- ZrNb3C3 in R3m, at 1.5 GPa: HSE06 hybrid DFT (remark: doubtful: the average over energy may be far from the value at the Fermi level itself, and can even change the other way) near-Fermi-level density of states (DOS, window half-width ≈ 0.2 eV) 0.576 states/eV per atom
- ZrCoZnIn in F-43m, #216: DFT-LDA near-Fermi-level density of states (DOS, window half-width ≈ 0.2 eV) 0.428 states/eV per atom, mean Fermi speed 1.904 10⁵ m/s
- BaPdZn2Si in I4mm, #107, +4.5% shear strain between [110] and [001]: r2SCAN meta-GGA near-Fermi-level density of states (DOS, window half-width ≈ 0.2 eV) 0.427 states/eV per atom, strain energy per atom 4.706 meV atom⁻¹, τ_shear 1.646 GPa
- LaIr2B2 in Fddd, #70: DFT (PBEsol) near-Fermi-level density of states (DOS, window half-width ≈ 0.2 eV) 0.434 states/eV per atom
- MnPt5 in Cmmm, #65: WC near-Fermi-level density of states (DOS, window half-width ≈ 0.2 eV) 1.079 states/eV per atom, DOS spin polarization near E_F 21.04 %, largest atomic spin magnetic moment 3.640 μ_B
- Mg2ScPb in P4/mmm, #123: DFT (PBEsol) near-Fermi-level density of states (DOS, window half-width ≈ 0.2 eV) 0.406 states/eV per atom, mean Fermi speed 6.064 10⁵ m/s, polycrystalline shear modulus in the Voigt-Reuss-Hill approximation 38.55 GPa, polycrystalline Young's modulus (Hill) 93.52 GPa, C11 99.14 GPa, C12 46.89 GPa
- Ti2MoZn3 in P4/mmm, #123: r2SCAN+SOC near-Fermi-level density of states (DOS, window half-width ≈ 0.2 eV) 0.768 states/eV per atom
- MoSi2-type Au2Al in I4/mmm, -0.5% biaxial strain in the (001) plane: HSE06 hybrid DFT near-Fermi-level density of states (DOS, window half-width ≈ 0.2 eV) 0.206 states/eV per atom, mean Fermi speed 13.11 10⁵ m/s, strain energy per atom 0.455 meV atom⁻¹, mean biaxial stress (tension positive) -0.887 GPa
- Co2Sn3Pb in Fmm2, at 2 GPa: DFT (PBEsol) near-Fermi-level density of states (DOS, window half-width ≈ 0.2 eV) 0.528 states/eV per atom
- HfMoGa in Imma, #74: WC near-Fermi-level density of states (DOS, window half-width ≈ 0.2 eV) 0.708 states/eV per atom
- Ti2SnN in R-3m, #166: HISS near-Fermi-level density of states (DOS, window half-width ≈ 0.2 eV) 0.449 states/eV per atom, mean Fermi speed 5.644 10⁵ m/s
- SrLiZn in P4/nmm, #129: r2SCAN meta-GGA near-Fermi-level density of states (DOS, window half-width ≈ 0.2 eV) 0.773 states/eV per atom
- BaMgAu2Al2 in P-3m1, #164: r2SCAN-L near-Fermi-level density of states (DOS, window half-width ≈ 0.2 eV) 0.415 states/eV per atom
- Ta5Rh in C2/m, #12: r2SCAN+rVV10 near-Fermi-level density of states (DOS, window half-width ≈ 0.2 eV) 0.548 states/eV per atom
- W3Cu2Al3 in P3m1, #156: HSE06 hybrid DFT near-Fermi-level density of states (DOS, window half-width ≈ 0.2 eV) 0.403 states/eV per atom
- Co3PtGeSi3 in R3, #146: DFT (PBEsol) near-Fermi-level density of states (DOS, window half-width ≈ 0.2 eV) 0.456 states/eV per atom, polycrystalline shear modulus in the Voigt-Reuss-Hill approximation 78.65 GPa, polycrystalline Young's modulus (Hill) 210.5 GPa, C11 321.6 GPa, C12 161.6 GPa, C13 159.6 GPa
- CsCu4S3 in P4/mmm, #123: OFR2 (remark: doubtful: the average over energy may be far from the value at the Fermi level itself, and can even change the other way) near-Fermi-level density of states (DOS, window half-width ≈ 0.2 eV) 0.540 states/eV per atom
- LaInSi2 in P-3m1, #164, -3% biaxial strain in the (11-20) plane: r2SCAN meta-GGA near-Fermi-level density of states (DOS, window half-width ≈ 0.2 eV) 0.297 states/eV per atom, strain energy per atom 16.70 meV atom⁻¹, mean biaxial stress (tension positive) -3.750 GPa
- HfNb2C2 in Immm, #71: HSE06 hybrid DFT near-Fermi-level density of states (DOS, window half-width ≈ 0.2 eV) 0.230 states/eV per atom
- NbW3 in Immm, #71, at 2 GPa: r2SCAN meta-GGA near-Fermi-level density of states (DOS, window half-width ≈ 0.2 eV) 0.372 states/eV per atom, mean Fermi speed 8.065 10⁵ m/s
- Cu2Ga3 in P-3m1, #164, +0.75% uniaxial strain along [0001]: MGGAC near-Fermi-level density of states (DOS, window half-width ≈ 0.2 eV) 0.347 states/eV per atom
- VTiCN in I41md, #109: DFT (PBEsol) near-Fermi-level density of states (DOS, window half-width ≈ 0.2 eV) 0.495 states/eV per atom, polycrystalline shear modulus in the Voigt-Reuss-Hill approximation 209.8 GPa, polycrystalline Young's modulus (Hill) 511.6 GPa, C11 663.9 GPa, C12 133.6 GPa, C13 133.9 GPa
- Ti3Te2 in I4/mmm, #139: optB88-vdW near-Fermi-level density of states (DOS, window half-width ≈ 0.2 eV) 0.830 states/eV per atom
- Au3AgZn4 in R-3m, #166, at 20 GPa: HSE06 hybrid DFT near-Fermi-level density of states (DOS, window half-width ≈ 0.2 eV) 0.205 states/eV per atom
- BaIn2 in Imma, #74: MN15-L near-Fermi-level density of states (DOS, window half-width ≈ 0.2 eV) 0.260 states/eV per atom
- SnCd3SSe3 in R3m, #160: MS0 near-Fermi-level density of states (DOS, window half-width ≈ 0.2 eV) 0.110 states/eV per atom
- BaIrSiO6 in P312, #149: PBEsol+SOC near-Fermi-level density of states (DOS, window half-width ≈ 0.2 eV) 0.461 states/eV per atom, largest atomic spin magnetic moment 0.525 μ_B, largest orbital moment magnitude on any atom 0.124 μ_B
- Y2N in P-3m1, #164: MS-B86bl near-Fermi-level density of states (DOS, window half-width ≈ 0.2 eV) 1.042 states/eV per atom, mean Fermi speed 2.542 10⁵ m/s
- SrZn2AgGa in I4mm, #107, on the lattice of SrZn2InGa: HSEsol near-Fermi-level density of states (DOS, window half-width ≈ 0.2 eV) 0.453 states/eV per atom
- NbRuIrCo in Pmmm, #47: vdW-DF-C09 near-Fermi-level density of states (DOS, window half-width ≈ 0.2 eV) 0.844 states/eV per atom, mean Fermi speed 4.119 10⁵ m/s
- SnTi2Se6 in C2/m, #12: revTPSS (remark: doubtful) near-Fermi-level density of states (DOS, window half-width ≈ 0.2 eV) 0.160 states/eV per atom
- PtCoO2 in R-3m, -1.5% biaxial strain in the (10-10) plane: HSE06 hybrid DFT near-Fermi-level density of states (DOS, window half-width ≈ 0.2 eV) 0.056 states/eV per atom, strain energy per atom 8.653 meV atom⁻¹, mean biaxial stress (tension positive) -9.506 GPa